Calculated properties

ML SnS (SnS structure), at -2% strain along the zigzag axis with the other axis held, in a form with the polar displacement turned along the zigzag axis, on the polar form's lattice | DFT (r2SCAN) (remark: not checked against measurements) | energy relative to the polar form 223.85 meV per 4-atom cell
SnS-structured monolayer GeSe, at +2% strain along the zigzag axis with the other axis held, in a form with the cell's two metals shifted opposite ways, on the polar form's lattice | DFT (r2SCAN) (remark: not checked against measurements) | energy relative to the polar form 219.07 meV per 4-atom cell